DFT results

scalar-relativistic LDA run on isolated Na⁰–Cr⁰ atom pair, lowest electronic state found, relative to the separate atoms (remark: not checked against measurements) finished: interaction energy (0.15 Å apart) = 9234.3 eV, interaction energy (0.2 Å apart) = 5261.2 eV, interaction energy (0.25 Å apart) = 3291.2 eV, interaction energy (0.3 Å apart) = 2222.8 eV, interaction energy (0.35 Å apart) = 1562.9 eV, interaction energy (0.4 Å apart) = 1084.3 eV
PBE0-D3(BJ)//ωB97X-D3(BJ) run on the gas-phase dissociative ionization e⁻ + C6H5Cl → Ph + Cl⁺ + 2 e⁻, parent molecule: chlorobenzene finished: thermochemical threshold energy at 0 K = 17.12 eV